Simulation summary

[r²SCAN] rhombohedral ZrAl8C7 in No. 166: ΔH_f = -0.32 eV/atom
[r2SCAN+rVV10] trigonal BiGeTe2 in No. 164: ΔH_f = -0.08 eV/atom
[HSE06] orthorhombic Cs2MgO2 in No. 72: ΔH_f = -1.61 eV/atom
[r²SCAN] orthorhombic Fe10Pd17Al3 in No. 35: ΔH_f = -0.30 eV/atom